DFT results

monoclinic (P21/c) Hf0.5Zr0.5O2 with Dy on 18.8% of the cation sites and compensating vacancies on 4.69% of the O sites, stress-free, one quasi-random Hf13Zr13Dy6O61 cell by r2SCAN (remark: not checked against measurements; the polar phase is strongly distorted; a more distorted form of the stress-free polar phase is lower) → energy relative to the polar Pca21 phase -21.1 meV per formula unit
antipolar orthorhombic ZrO2 (space group Pbca) with substitutional yttrium at 6.25% of cation sites, charge-compensating vacancies at 1.56% of O sites and uncompensated vacancies at another 1.56% of O sites, stress-free, one quasi-random Zr30Y2O62 cell by HSE06 on r2SCAN+rVV10 geometries (remark: not checked against measurements) → energy relative to the polar Pca21 phase -1.6 meV per formula unit
Sm-doped monoclinic HfO2 (P21/c) with Sm on 18.8% of cation sites and charge-compensating vacancies on 4.69% of O sites, stress-free, one quasi-random Hf26Sm6O61 cell by r2SCAN (remark: not checked against measurements; the polar phase is strongly distorted) → energy relative to the polar Pca21 phase -8.7 meV per formula unit
baddeleyite-type (P21/c) Hf0.5Zr0.5O2 with Ge substituting 6.25% of the cations and uncompensated vacancies on 3.12% of the O sites, stress-free, one quasi-random Hf15Zr15Ge2O62 cell by r2SCAN+rVV10 (remark: not checked against measurements) → energy relative to the polar Pca21 phase -16.7 meV per formula unit
silicon-doped tetragonal-phase Hf0.5Zr0.5O2 (P42/nmc), doping level 3.12% of cation sites, stress-free, one quasi-random Zr16Hf15SiO64 cell by r2SCAN (remark: the same calculation in r2SCAN+rVV10 missed its lab check; the tetragonal cell has distorted in this method) → energy relative to the polar Pca21 phase 2.2 meV per formula unit
vacancy-compensated antipolar Pbca-ZrO2 (6.25 cation% La, 3.12 cation% Si, 1.56% of O sites vacant), stress-free, one quasi-random Zr29La2SiO63 cell by HSE06 on r2SCAN+rVV10 geometries (remark: not checked against measurements) → energy relative to the polar Pca21 phase 4.1 meV per formula unit
antipolar orthorhombic (Pbca) ZrO2 with Pb on 6.25% of the cation sites and compensating vacancies on 3.12% of the O sites, stress-free, one quasi-random Zr30Pb2O62 cell by r2SCAN+rVV10 (remark: not checked against measurements) → energy relative to the polar Pca21 phase -13.8 meV per formula unit
Y,Nb co-doped antipolar orthorhombic Pbca HfO2 with 3.12% Y and 3.12% Nb on the cation sites, stress-free, one quasi-random Hf30YNbO64 cell by r2SCAN (remark: not checked against measurements) → energy relative to the polar Pca21 phase -15.6 meV per formula unit
antipolar orthorhombic (Pbca) ZrO2 with Sc on 12.5% of the cation sites and F on 6.25% of the anion sites, stress-free, one quasi-random Zr28Sc4O60F4 cell by r2SCAN (remark: not checked against measurements) → energy relative to the polar Pca21 phase -7.6 meV per formula unit
t-HfO2 (space group P42/nmc) with 3.12% Ca on cation sites, 1.56% compensating V_O and 1.56% uncompensated V_O, each per O site, stress-free, one quasi-random Hf31CaO62 cell by r2SCAN (remark: the same calculation in r2SCAN+rVV10 missed its lab check; the tetragonal cell is distorted, and is tetragonal only on average) → energy relative to the polar Pca21 phase 50.6 meV per formula unit
Y,Ge-codoped t-HfO2 (P42/nmc) with 12.5% Y and 6.25% Ge on the cation sublattice and 3.12% of O sites vacant for charge compensation, stress-free, one quasi-random Hf26Y4Ge2O62 cell by LDA (remark: the same calculation in r2SCAN+rVV10 missed its lab check; the tetragonal cell is distorted, and is tetragonal only on average) → energy relative to the polar Pca21 phase -44.7 meV per formula unit
t-phase ZrO2 (P42/nmc) doped with 12.5% Al (cation-site basis) and 6.25% F (anion-site basis), stress-free, one quasi-random Zr28Al4O60F4 cell by HSE06 on r2SCAN+rVV10 geometries (remark: the same calculation in r2SCAN+rVV10 missed its lab check; the polar phase is strongly distorted; a more distorted form of the stress-free polar phase is lower) → energy relative to the polar Pca21 phase -23.6 meV per formula unit
P42/nmc tetragonal Hf0.5Zr0.5O2, La on 6.25% of cation sites, compensating O vacancies on 1.56% of O sites, stress-free, one quasi-random Hf15Zr15La2O63 cell by HSE06 on r2SCAN+rVV10 geometries (remark: the same calculation in r2SCAN+rVV10 missed its lab check; the tetragonal cell is distorted, and is tetragonal only on average) → energy relative to the polar Pca21 phase 16.8 meV per formula unit
monoclinic (P21/c) ZrO2 with Y on 6.25% of the cation sites, Ga on 6.25% of the cation sites and compensating vacancies on 3.12% of the O sites, stress-free, one quasi-random Zr28Y2Ga2O62 cell by r2SCAN+rVV10 (remark: not checked against measurements) → energy relative to the polar Pca21 phase -18.3 meV per formula unit
tetragonal (P42/nmc) HfO2 with Sn on 18.8% of the cation sites, stress-free, one quasi-random Hf26Sn6O64 cell by PBEsol (remark: the same calculation in r2SCAN+rVV10 missed its lab check; the tetragonal cell is distorted, and is tetragonal only on average) → energy relative to the polar Pca21 phase 49.5 meV per formula unit
non-polar orthorhombic (Pbcn) HfO2 with La on 12.5% of the cation sites and F on 6.25% of the anion sites, stress-free, one quasi-random Hf28La4O60F4 cell by r2SCAN (remark: not checked against measurements) → energy relative to the polar Pca21 phase 2.9 meV per formula unit
Cd-doped monoclinic HfO2 (P21/c) with Cd on 9.38% of cation sites and charge-compensating vacancies on 4.69% of O sites, stress-free, one quasi-random Hf29Cd3O61 cell by LDA (remark: not checked against measurements) → energy relative to the polar Pca21 phase -19.8 meV per formula unit
P21/c ZrO2 co-doped with 3.12% Ta on the cation sublattice and 1.56% N on the anion sublattice, stress-free, one quasi-random Zr31TaO63N cell by LDA (remark: not checked against measurements) → energy relative to the polar Pca21 phase -42.8 meV per formula unit
tetragonal (P42/nmc) ZrO2 with La on 6.25% of the cation sites, compensating vacancies on 1.56% of the O sites and uncompensated vacancies on 1.56% of the O sites, stress-free, one quasi-random Zr30La2O62 cell by r2SCAN+rVV10 (remark: this method missed its lab check) → energy relative to the polar Pca21 phase -6.5 meV per formula unit
Pbcn HfO2 with Si on 3.12% of the cation sublattice and 3.12% of the O sublattice vacant, uncompensated, stress-free, one quasi-random Hf31SiO62 cell by PBEsol (remark: not checked against measurements) → energy relative to the polar Pca21 phase 70.1 meV per formula unit
Pb-doped monoclinic Hf0.5Zr0.5O2 (P21/c) with Pb on 6.25% of cation sites and charge-compensating vacancies on 3.12% of O sites, stress-free, one quasi-random Hf15Zr15Pb2O62 cell by r2SCAN+rVV10 (remark: not checked against measurements) → energy relative to the polar Pca21 phase -14.9 meV per formula unit
antipolar orthorhombic (Pbca) ZrO2 with La on 6.25% of the cation sites and compensating vacancies on 1.56% of the O sites, with the dopants filling adjacent cation planes in turn, normal to the polar phase's c axis, stress-free, Zr30La2O63 cell by LDA (remark: not checked against measurements) → energy relative to the polar Pca21 phase -12.4 meV per formula unit
antipolar orthorhombic (Pbca) HfO2 with Mo on 6.25% of the cation sites and charge-compensating vacancies on 3.12% of the cation sites, stress-free, one quasi-random Hf29Mo2O64 cell by r2SCAN (remark: not checked against measurements) → energy relative to the polar Pca21 phase -7.4 meV per formula unit
m-phase ZrO2 (space group P21/c) with 12.5% Ce on the cation sublattice in a clustered, adjacent-site configuration, stress-free, Zr28Ce4O64 cell by r2SCAN (remark: not checked against measurements) → energy relative to the polar Pca21 phase -24.6 meV per formula unit